Computed values

Y2Zr2N3 (C2/m, monoclinic), (001) surface plane, thickness t = 5.5 Å by DFT-HSE06 → density of states within about 0.2 eV of the Fermi level 0.674 states/eV per atom
Sc4InAl, (11-20) film, about 7 Å thick, with Ga for the outermost Al by DFT (LDA) → density of states within about 0.2 eV of the Fermi level 1.435 states/eV per atom
Ag2H2F5 (Immm, orthorhombic), (100) surface plane, thickness t = 5.3 Å by DFT-HSE06 → density of states within about 0.2 eV of the Fermi level 0.258 states/eV per atom
V5GaAl2, film with its surfaces parallel to the (100) planes, ~9 Å slab cut parallel to the {110} planes of the tetragonal parent structure by DFT-HSE06 → density of states within about 0.2 eV of the Fermi level 0.491 states/eV per atom
Ag2Te2Se (C2/m, monoclinic), (010) surface plane, thickness t = 8.2 Å by DFT-PBEsol → density of states within about 0.2 eV of the Fermi level 0.391 states/eV per atom
Mn4FeNi5 (C2/m), (110) surface, 7.7 Å film by HSEsol → density of states within about 0.2 eV of the Fermi level 0.168 states/eV per atom, spin polarisation near the Fermi level 41.13 %, largest spin moment on one atom 4.196 μB
Pt3Ni5 (P4/mmm, tetragonal) by DFT-r2SCAN → density of states within about 0.2 eV of the Fermi level 1.093 states/eV per atom, spin polarisation near the Fermi level -67.48 %, shear modulus (Hill average) 94.18 GPa, Young's modulus (Hill average) 248.4 GPa, elastic constant C11 366.4 GPa, elastic constant C12 155.3 GPa
Zr2RhAu6 (C2/m, monoclinic), (010) surface plane, thickness t = 3.8 Å by SCAN+rVV10 → density of states within about 0.2 eV of the Fermi level 0.376 states/eV per atom